First-principles data

crystal, system, functional, remark, result
Ru(cymene)(chd) adsorbed on Ru(0001) precovered with 5.0 H per nm², "1.59 nm² cell, chd: 1,3-cyclohexadiene, cymene: p-cymene", rev-vdW-DF2, this method missed its lab check on clean surfaces; the search may have missed a lower arrangement of the layer, adsorption energy (negative values indicate binding) -1.72 eV; ΔE_ads relative to the clean surface (positive = weaker adsorption) 0.12 eV
amorphous Ga-Zn oxide (Ga:Zn = 2:1), "Ga atom (bonded to 4 O at 1.82 to 1.98 Å), defect-free, quenched sample 2", LAK on r²SCAN geometries, such values missed their lab check; a learned potential made the glass, ⁷¹Ga quadrupolar coupling constant C_Q 27.1 MHz
"hydroxylated monoclinic HfO2(-111) surface (2.3 terminal OH/nm², 2.3 bridging OH/nm²)", "surface Hf atom (bonded to 6 O, and to N of the adsorbate; 1.8 Å below the adsorbate-free surface's top heavy atom) beside intact adsorbed BuNH2, 0.76 nm⁻² coverage", r²SCAN on r²SCAN+rVV10 geometries, -, net Bader charge of the hafnium atom in the ground state 2.65 e; atoms-in-molecules (AIM) charge on Hf with the core vacancy present and its charge counted 2.78 e
H_i near the o-Hf0.5Zr0.5O2(100)/a-SiO2 interface, "4.1 Å into the orthorhombic Hf0.5Zr0.5O2 from interface 2, bonded to 1 O at charge +1, bonded to 1 Hf + 2 Zr at charge -1, Fermi level at the VBM of orthorhombic Hf0.5Zr0.5O2, against H2 molecules", HSE, one site in one model; not checked against measurements, E_f (q = -1) 5.13 eV